According to transition-state theory on r2SCAN+rVV10, the reaction O-H* + HfCl4 → O-HfCl3* + HCl at a full inhibitor layer of 1,3-diisopropylimidazol-2-ylidene (bound by IiPr + H* → C9H17N2*; 0.7 per nm²) on OH-terminated amorphous SiO2 (4.1 OH nm⁻²) (1.45 nm² supercell, gas pressure 10 Pa) (remark: not checked against measurements; one patch of a glass that a learned potential made; the slab has a lower form; with estimated vibrations) has a log10 of the rate constant of desorption of the gaseous product in s⁻¹ (250 °C) of 12.7 and a log10 of the reaction probability per collision (250 °C) of 0.0.

At the HISS level, O-site vacancy in 3:1 In:Ga amorphous oxide (cation atomic ratio) (N = 180 atoms, sample 5) (remark: a learned potential made the glass; not checked against measurements; corrected for the glass's own relaxation) shows a long-range migration barrier from the deepest site (charge +2) of 1.97 eV.

At the HSE06 (relaxed in HSE06) level, a peroxy linkage formed by self-trapped holes (charge state +2) in an amorphous oxide of In and Zn in the atomic ratio 1:3 (on atoms within a few Å of an O site at the top of the valence band, originally bonded to Zn at 1.98 Å, Zn at 1.98 Å, In at 2.07 Å, Zn at 2.14 Å) (remark: a learned potential made the glass; not checked against measurements, and a related check on crystals missed; one site in one model) shows an effective correlation energy U of -0.57 eV.

According to rev-vdW-DF2, P in place of one N atom in the top plane of the TiN(100) surface (relaxed P position: off-site) has a height of P above the clean surface's top atoms of 1.02 Å, a displacement of P from the lattice site of 1.02 Å, a distance from P to the nearest Ti of 2.50 Å, a Bader charge of P of -1.32 e and a largest displacement of a host atom of 0.12 Å.